With DFT-r2SCAN, we obtain for C$_{9}$H$_{9}$ClO$_{3}$ (space group No. 4) (at 1.5 GPa) a hole effective mass (harmonic mean over directions) of 2.095 m0.
With mBJ, we obtain for Tl$_{4}$WO$_{5}$ (space group No. 79) (remark: doubtful) a hole effective mass (harmonic mean over directions) of 0.949 m0.